Simulation summary

crystal & space group & system & theory & result \\
\hline
hexagonal YVSe2Te2 & P-6m2 & fixed ScVSe2Te2 cell & PBE+D3(BJ) & near-Fermi-level density of states (DOS, window half-width ≈ 0.2 eV) 0.658 states/eV per atom; spin polarization ratio near the Fermi energy -11.66 %; maximum local spin moment 1.026 μB \\
Pb2SiC & P-6m2 & - & r2SCAN+rVV10 & near-Fermi-level density of states (DOS, window half-width ≈ 0.2 eV) 0.525 states/eV per atom; average Fermi velocity 3.555 10⁵ m/s \\
monoclinic AuCuSnBi & P2/m & - & GGA-PBEsol & near-Fermi-level density of states (DOS, window half-width ≈ 0.2 eV) 0.407 states/eV per atom \\
cubic AgCuPdSn & F-43m & - & DFT-LDA & near-Fermi-level density of states (DOS, window half-width ≈ 0.2 eV) 0.326 states/eV per atom; average Fermi velocity 10.19 10⁵ m/s \\